Calculated properties

## a bilayer of H-MoSTe (Te-Mo-S from the bottom) on H-MoSTe (S-Mo-Te from the bottom) in AbA CbC stacking, sites lettered from the bottom, anions in capitals
rev-vdW-DF2 with spin-orbit coupling results
remark: not checked against measurements
VB edge position at Γ relative to E_vac on the upper side: -6.105 eV
projected weight of the highest-energy valence band state on layer 1 from the bottom: 50 %
projected weight of the highest-energy valence band state on layer 2 from the bottom: 50 %
E_CBM at wave vector 0.59 × ΓK w.r.t. the vacuum above the top surface: -5.147 eV
CBM weight on layer 1 from the bottom: 50 %
CBM weight on layer 2 from the bottom: 50 %

## the reaction Mo(CH2CHCH2)Cp(CO)2* → MoCp(CO)2* + CH2CHCH2* on Mo(321)
harmonic transition-state theory on r2SCAN+rVV10//rev-vdW-DF2 results
remark: the same calculation in rev-vdW-DF2 missed its lab check on barriers; DFT didn't follow the whole path
lg(k_rev/s⁻¹) at 300 °C, site-normalised, unit coverages: -3.4

## a-In-Ga-O (cation ratio In:Ga = 1:1), O atom (bonded to 3 Ga at 1.86 to 2.02 Å), defect-free quenched configuration #5
LAK on r2SCAN geometries results
remark: such values missed their lab check; a learned potential made the glass
nuclear quadrupole coupling constant C_Q of ¹⁷O: 4.30 MHz

## c-indium oxide, Ca_{In} center, In site in a shell of 6 O, mean radius 2.18 Å, charge states 0 and -1 with net moments of 1 μB and 0 μB respectively
DD-r2SCAN results
remark: the same atoms are lower as another defect
acceptor level (0/-1) above Ev: 1.15 eV
acceptor level (0/-1) below Ec: 2.37 eV